compound & space group & system & theory & remark & result \\
\hline
Ni$_{5}$Co & P$\bar{6}$2m & +2% biaxial strain in the (0001) plane, other dimensions held & DFT-PBEsol & - & DOS within ~0.2 eV of E$_{F}$ 1.590 states/eV per atom; near-E$_{F}$ spin polarization -79.80 %; largest single-site spin moment (m$_{max}$) 1.820 μ_B; E$_{strain}$ 12.71 meV/atom; average in-plane stress (tensile positive) 9.590 GPa \\
GeAsSe & Pnna & - & rev-vdW-DF2 & - & theoretical band-gap energy 1.19 eV \\
Rh$_{2}$MnSe$_{4}$ & C2/m & - & DFT (r2SCAN) & - & atomic volume 19.9 Å³/atom \\
Au$_{3}$Si & Pm$\bar{3}$m & - & hybrid DFT (HSE06) & - & C44 9.62 GPa; polycrystalline Poisson's ratio ν (Hill average) 0.461; isotropic aggregate V$_{P}$ 3.136 km/s; speed of sound (shear waves, polycrystal) 0.844 km/s; θ$_{D}$ from elastic constants 111.4 K \\
Co$_{2}$ZrEr & Fm$\bar{3}$m & -3% biaxial strain in the (110) plane & PBEsol+SOC & - & net magnetic moment μ 0.82 μB/atom \\
Fe$_{3}$Si$_{2}$ & R$\bar{3}$m & - & AM05 & - & DOS within ~0.2 eV of E$_{F}$ 0.771 states/eV per atom; near-E$_{F}$ spin polarization -51.88 %; largest single-site spin moment (m$_{max}$) 1.556 μ_B \\
RbCsH$_{2}$ & P4/mmm & - & DFT (r2SCAN) & - & theoretical band-gap energy 3.12 eV \\
Ni$_{2}$Pt$_{5}$Fe$_{2}$Si & P4/mmm & - & DFT (r2SCAN) & - & theoretical band-gap energy 0.00 eV \\
Mn$_{8}$CdCaAs$_{4}$ & P2/m & - & MACE-MPA-0 (machine-learned potential) & doubtful: it relaxed to a cell whose proportions differ from the given one's by over 8% & heat of formation -0.19 eV atom⁻¹ \\
WRb$_{2}$ClI$_{2}$Br$_{3}$ & Fmm2 & - & DFT-PBEsol & - & DOS within ~0.2 eV of E$_{F}$ 1.101 states/eV per atom \\
SnCuOS & P4/nmm & - & r²SCAN+rVV10 & - & DOS within ~0.2 eV of E$_{F}$ 0.383 states/eV per atom \\
CoRh3Sb4S4 & R3 & - & PET-OMat-S (machine-learned potential) & - & heat of formation -0.51 eV atom⁻¹ \\